First-principles data

According to PBEsol, Ta3NbMo2 in P4/mmm has a mean density of states in a window of roughly ±0.4 eV centred on EF of 0.972 states/eV per atom. According to r2SCAN+SOC, Pd incorporated on the Ag sublattice (site 3 of 3) in rhombohedral Ag3 Al1 Cu3 in R3m (1 of 12 replaced) has a mean density of states in a window of roughly ±0.4 eV centred on EF of 0.273 states/eV per atom. According to r2SCAN, Mg incorporated on the Al sublattice (next to 4 N) in hexagonal Al3 As1 N2 in P63mc (1 of 24 replaced) has a substitution energy of -0.99 eV. According to HSE06, orthorhombic Ge2 Hf1 O8 Sn1 in Imm2 has an average volume per atom of 10.8 Å^3/atom. At the r2SCAN level, the (100) surface of Mg5Sb in Cmmm (6.6 Å film) shows an average nearest-neighbor distance of 3.105 angstrom, a height difference between the highest and lowest nuclei in the film of 4.522 angstrom and a shortest interatomic distance d_min of 3.084 angstrom. At the PBEsol level, Cd incorporated on the Ga sublattice in tetragonal Au1 Ga2 Zr1 in P4/mmm (1 of 16 replaced) (remark: doubtful) shows a substitution energy of 0.63 eV. According to rVV10, GaAlSeS in P-3m1 has a calculated minimum direct energy gap of 1.268 eV. At the PBEsol level, Tl5In3C6 in Pm shows a mean density of states in a window of roughly ±0.4 eV centred on EF of 0.174 states/eV per atom.